Calculated properties

strontium dioxide (P3121), (10-12)-oriented surface by r²SCAN (remark: perhaps lowered by a distortion) => surface formation energy 0.5 J/m^2
Cs7Zn12InSe16 (P1) by HSE06 => calculated VBM–CBM gap 2.5 eV
ordered Sn0.1Si0.9 (Imm2) by the study of doping limits (r2SCAN, against HSE06's band edges) => p-type Fermi-level pinning energy above the valence-band maximum -0.95 eV, CBM energy minus n-type Fermi-level pinning energy -0.86 eV
ZrTi4N4 (I4/m) by a learned potential, on a structure that the potential relaxed and DFT didn't => volume after relaxation with a machine-learning interatomic potential instead of DFT 10.94 A^3/atom, MLIP formation energy (MLIP-relaxed structure, no DFT relaxation) -1.650 eV atom⁻¹, energy relative to competing phases from a machine-learning potential, on a geometry optimized with the potential but not with DFT 49 meV/atom